DFT results

| crystal | system | theory | remark | quadrupole coupling C_Q of ¹⁷O [MHz] |
|---|---|---|---|---|
| InGaZnO<sub>4</sub> in the amorphous state | O atom (bonded to 3 In and 1 Zn; 3.04 Å from the defect) at an O vacancy holding one H (charge +1; as H on metal; the missing O was bonded to 1 In, 1 Ga and 1 Zn; nearest metals Ga at 1.8 Å, Zn at 2.1 Å, In at 2.4 Å, Zn at 3.0 Å and Ga at 3.5 Å) | HSE06 on r2SCAN geometries | such values missed their lab check; a learned potential made the glass; includes a lasting rearrangement of the glass | -3.53 |